| Formula | Symmetry | Case | Theory | Remark | RPA-calculated mean Li half-cell voltage on discharge to 0.05 V [V] |
|---|---|---|---|---|---|
| CuScS2 | P3m1 | reaction: anode_Li | the RPA on a reaction (on r²SCAN's orbitals) | - | 0.97 |
| Ta2NbO8 | P-1 | - | the RPA on a reaction (on r²SCAN's orbitals, with some energies from r²SCAN) | from its rivals | 1.16 |
| tantalum dioxide (TaO2) | P2_1/c, no. 14 | reaction: anode_Li | the RPA on a reaction (on r²SCAN's orbitals, with some energies from r²SCAN+rVV10) | from its rivals | 0.96 |
| Nb3S4 (niobium sulfide) | C2/m, no. 12 | reaction: anode_Li | the RPA on a reaction (on r²SCAN's orbitals, with some energies from r²SCAN+rVV10) | from its rivals | 1.24 |